Simulation summary

a-InGaZnO4 (cooling rate 270 K/ps), O atom (neighbours Ga at 1.89 Å (which has 4 O), In at 2.06 Å (5 O), In at 2.07 Å (5 O); 2.47 Å from the defect) at interstitial H (charge -1; as H on metal; nearest metals Ga at 1.8 Å, Zn at 1.8 Å, Zn at 2.0 Å, Ga at 2.7 Å and In at 3.5 Å)
functional: DFT-r2SCAN
remark: not checked against measurements; a learned potential made the glass; usually not the lowest form at this charge; without the cell's charged background, about 0.2 eV higher per unit of positive charge; with the core hole its sign may differ
initial-state O 1s core-level shift (CLS) from the mean O binding energy in the defect-free film: -0.14 eV
O 1s binding energy shift without final-state effects, relative to the same atom in the absence of the defect: -0.77 eV

dehydrated amorphous SiO2 with strained, exposed Si sites and 1.4 free OH/nm², surface O atom (bonded to Si, and to Si of the adsorbate; 2.5 Å below the adsorbate-free surface's top heavy atom) beside reacted trisilylamine (split into H6NSi2 (on Si) and SiH3 (on O)), at a coverage of 0.69/nm²
functional: r2SCAN on r2SCAN+rVV10 geometries
remark: one small patch, and a learned potential made the glass; the surface is metastable, as it has a lower form; other products may be lower
ground-state partial charge on O from Bader analysis: -1.63 e
Bader charge of O with the core hole (hole charge included): -0.92 e

the reaction Ru(EtCp)(dmpd)* + O* → Ru(dmpd)* + cyclo[C(CH2CH3)(O)CHCHCHCH]* on Ru(0001) precovered with 5.0 O per nm², 1.59 nm² cell, dmpd: 2,4-dimethylpentadienyl
functional: rev-vdW-DF2
remark: a lower path, on which other bonds change too, may exist; DFT didn't follow the whole path
r(Ru···C) of the scissile bond in the transition structure: 2.23 angstrom
C-O bond length in the transition state (forming bond): 2.93 angstrom
TS imaginary mode frequency with a frozen slab (absolute value): 149 cm⁻¹
net charge on the adsorbate at the saddle point (Bader partitioning): -0.39 e
zero-point energy contribution to the forward activation barrier: -0.04 eV

baddeleyite-type hafnium(IV) oxide, pair made of Al substituting for Hf and interstitial H, total magnetic moment 1 μB for q = +1 and 0 μB for q = 0
functional: DFT-HSE06
remark: the same atoms are lower as another defect; from an extrapolated curve; such values missed their lab check
structural relaxation energy of the q = +1 state from the atomic positions of the q = 0 state: 0.99 eV
Huang–Rhys factor in charge state +1, starting from the geometry of charge state 0: 29